Calculated properties

Cu$_{2}$ZnSnTe$_{2}$Se$_{2}$ [C2], (110) surface, top layer a half-occupied layer of Te, then Zn and, on the other side, top layer a half-occupied layer of Te, then Cu by r²SCAN+rVV10 => γ$_{avg}$ 0.64 J m⁻², mean direction-averaged surface stress (tensile positive) 0.6 N/m
Rb2Gd4Cu4S9 [C2/m], (001) surface, ending in S over Gd and, on the other side, ending in RbCuS over S by DFT-r2SCAN => γ$_{avg}$ 0.50 J m⁻², mean direction-averaged surface stress (tensile positive) 0.2 N/m
Sc$_{5}$Rh [C2/m], (001) surface, top layer Sc, then Sc and Rh and, on the other side, top layer Sc, then Sc and Sc by DFT-r2SCAN => γ$_{avg}$ 1.28 J m⁻², mean direction-averaged surface stress (tensile positive) 0.8 N/m
Ba2AgAuP2 [P-6m2], (10-12) surface, ending in AgP over 2 Ba and, on the other side, ending in AuP over 2 Ba by r²SCAN+rVV10 => γ$_{avg}$ 0.79 J m⁻², mean direction-averaged surface stress (tensile positive) 0.2 N/m
Ti$_{4}$CN$_{3}$ [R-3m], (01-15) surface, top layer N, then Ti, N, Ti and C and, on the other side, top layer Ti, then N, Ti and C by DFT-r2SCAN => γ$_{avg}$ 2.11 J m⁻², mean direction-averaged surface stress (tensile positive) 2.0 N/m
Hf13S24 [P-1], (100) surface, ending in 3 S over 3 Hf, 3 S, 3 S and 3 Hf and, on the other side, ending in 3 S over 3 Hf and 3 S by DFT-r2SCAN => γ$_{avg}$ 0.48 J m⁻², mean direction-averaged surface stress (tensile positive) 0.4 N/m
Sr$_{3}$CaMnO$_{6}$ [R-3c], (10-11) surface, top layer O, then SrCa and, on the other side, top layer Sr, then O by r²SCAN+U => γ$_{avg}$ 1.27 J m⁻², E − E$_{VBM}$ of occupied surface states 0.72 eV, surface LUMO depth below the bulk conduction band minimum 0.45 eV, mean direction-averaged surface stress (tensile positive) 0.6 N/m
CrRh$_{3}$ [Pm-3m], (100) surface, top layer 2 Rh, then CrRh and, on the other side, top layer CrRh, then 2 Rh by DFT-r2SCAN => γ$_{avg}$ 2.56 J m⁻², mean direction-averaged surface stress (tensile positive) 2.1 N/m
Sc$_{4}$IrZnGa$_{2}$ [R-3m], (10-11) surface, top layer Sc, then Ga, Sc and Ir and, on the other side, top layer Zn, then Sc by DFT-r2SCAN => γ$_{avg}$ 1.52 J m⁻², mean direction-averaged surface stress (tensile positive) 1.3 N/m
TaFeB [P-62m], (10-10) surface, top layer a half-occupied layer of Fe, then B and, on the other side, top layer a half-occupied layer of Fe, then TaFeB by DFT-r2SCAN => γ$_{avg}$ 3.59 J m⁻², mean direction-averaged surface stress (tensile positive) 3.1 N/m
EuPdGa$_{3}$ [Cmcm], (001) surface, top layer EuPdGa, then 2 Ga and, on the other side, top layer 2 Ga, then EuPdGa by DFT-r2SCAN => γ$_{avg}$ 1.19 J m⁻², mean direction-averaged surface stress (tensile positive) 0.4 N/m
Sc$_{6}$FeTe$_{2}$ [P-62m], (0001) surface, top layer Sc$_{3}$Fe, then Sc$_{3}$Te$_{2}$ and, on the other side, top layer Sc$_{3}$Te$_{2}$, then Sc$_{3}$Fe by DFT-r2SCAN => γ$_{avg}$ 1.26 J m⁻², mean direction-averaged surface stress (tensile positive) 0.7 N/m
MgBeSn$_{2}$As$_{4}$ [I-4], (101) surface, top layer a half-occupied layer of Mg, then As by r²SCAN+rVV10 => γ$_{avg}$ 1.00 J m⁻², mean direction-averaged surface stress (tensile positive) 1.3 N/m
Li2LaTa2O7 [I4/mmm], (101) surface, ending in Li over O and, on the other side, ending in O over La by DFT-r2SCAN => γ$_{avg}$ 1.10 J m⁻², mean direction-averaged surface stress (tensile positive) 0.5 N/m
Sc$_{3}$ZrAl$_{8}$ [R3m], (10-11) surface, top layer Sc, then 3 Al, Sc, Al and Zr and, on the other side, top layer Al, then Sc, 3 Al and Zr by DFT-r2SCAN => γ$_{avg}$ 1.52 J m⁻², mean direction-averaged surface stress (tensile positive) 1.6 N/m
ordered AuIn$_{0.5}$Ga$_{0.5}$ [P2$_{1}$/m], (001) surface, top layer Ga, then Au and, on the other side, top layer In, then Au by DFT-r2SCAN => γ$_{avg}$ 0.75 J m⁻², mean direction-averaged surface stress (tensile positive) -0.3 N/m
Ta$_{3}$Cr$_{3}$C [Fd-3m], (100) surface, top layer Cr$_{2}$C$_{2}$, then 2 Cr and, on the other side, top layer 2 Cr, then Ta by DFT-r2SCAN => γ$_{avg}$ 3.73 J m⁻², mean direction-averaged surface stress (tensile positive) 0.5 N/m
Sr4Bi2O [I4/mmm], (101) surface, ending in SrO over Sr and, on the other side, ending in Sr over Bi by r²SCAN+rVV10 => γ$_{avg}$ 0.78 J m⁻², surface LUMO depth below the bulk conduction band minimum 0.24 eV, mean direction-averaged surface stress (tensile positive) 0.1 N/m
NbNi$_{4}$Rh [F-43m], (110) surface, top layer 2 Ni, then NbNi$_{2}$Rh and, on the other side, top layer NbNi$_{2}$Rh, then 2 Ni by DFT-r2SCAN => γ$_{avg}$ 2.60 J m⁻², mean direction-averaged surface stress (tensile positive) 2.1 N/m
Sc$_{5}$AsSe$_{4}$ [Immm], (011) surface, top layer Se, then Sc, Se, Sc, Se, Sc and Se and, on the other side, top layer Sc, then As by DFT-r2SCAN => γ$_{avg}$ 0.79 J m⁻², mean direction-averaged surface stress (tensile positive) 1.2 N/m
B2 W$_{0.5}$Mo$_{0.5}$, (100) surface, top layer W, then Mo and, on the other side, top layer Mo, then W by DFT-r2SCAN => γ$_{avg}$ 3.97 J m⁻², mean direction-averaged surface stress (tensile positive) 2.8 N/m
TiNbC$_{2}$ [P4/mmm], (001) surface, top layer TiC, then NbC and, on the other side, top layer NbC, then TiC by DFT-r2SCAN => γ$_{avg}$ 1.63 J m⁻², mean direction-averaged surface stress (tensile positive) 3.4 N/m
Cu$_{3}$SiO$_{4}$ [I-42m], (112) surface, top layer O, then Cu$_{3}$Si and, on the other side, top layer 3 O, then Cu$_{3}$Si by DFT-r2SCAN => γ$_{avg}$ 0.80 J m⁻², mean direction-averaged surface stress (tensile positive) 0.4 N/m
huntite-type terbium ferroborate, (01-12) surface, top layer O, then TbBO (out of TbFeB$_{2}$O$_{2}$) and O and, on the other side, top layer O, then FeBO (out of TbFeB$_{2}$O$_{2}$), O and O by r²SCAN+U => γ$_{avg}$ 1.05 J m⁻², E − E$_{VBM}$ of occupied surface states 0.59 eV, surface LUMO depth below the bulk conduction band minimum 0.52 eV, mean direction-averaged surface stress (tensile positive) 0.9 N/m
Rh3In2S2 [R-3m], (10-11) surface, ending in RhIn over S and, on the other side, ending in S over Rh2In by DFT-r2SCAN => γ$_{avg}$ 1.22 J m⁻², mean direction-averaged surface stress (tensile positive) 0.9 N/m
CuMgZnF$_{6}$ [P4$_{2}$nm], (101) surface, top layer F, then Cu, F and F and, on the other side, top layer F, then Zn, F and F by DFT-r2SCAN => γ$_{avg}$ 0.64 J m⁻², surface LUMO depth below the bulk conduction band minimum 0.19 eV, mean direction-averaged surface stress (tensile positive) -0.2 N/m
Au$_{2}$ZrAl [Fm-3m], (100) surface, top layer ZrAl, then 2 Au and, on the other side, top layer 2 Au, then ZrAl by DFT-r2SCAN => γ$_{avg}$ 1.61 J m⁻², mean direction-averaged surface stress (tensile positive) 1.9 N/m
ordered Sn$_{0.5}$Ge$_{0.5}$O$_{2}$ [Cmmm], (110) surface, top layer O, then Ge and, on the other side, top layer O, then Sn by DFT-r2SCAN => γ$_{avg}$ 1.28 J m⁻², mean direction-averaged surface stress (tensile positive) 0.2 N/m
HfCoGe [Pnma], (100) surface, ending in 2 Hf over Co and, on the other side, ending in Co over Ge by DFT-r2SCAN => γ$_{avg}$ 2.31 J m⁻², mean direction-averaged surface stress (tensile positive) 1.8 N/m
Co$_{7}$NiSi$_{16}$ [Fm-3m], (100) surface, top layer 8 Si, then 4 Co and, on the other side, top layer Co$_{3}$Ni, then 8 Si by DFT-r2SCAN => γ$_{avg}$ 2.56 J m⁻², mean direction-averaged surface stress (tensile positive) 1.7 N/m
DyCr$_{4}$Al$_{8}$ [I4/mmm], (101) surface, top layer a half-occupied layer of Al, then Al and Cr$_{2}$Al$_{2}$ and, on the other side, top layer a half-occupied layer of Al, then DyCr$_{2}$Al$_{2}$ by DFT-r2SCAN => γ$_{avg}$ 1.64 J m⁻², mean direction-averaged surface stress (tensile positive) 0.2 N/m
Tb3Pd7P4 [C2/m], (001) surface, ending in Pd over Pd and Tb and, on the other side, ending in Pd over Tb by DFT-r2SCAN => γ$_{avg}$ 1.31 J m⁻², mean direction-averaged surface stress (tensile positive) 0.1 N/m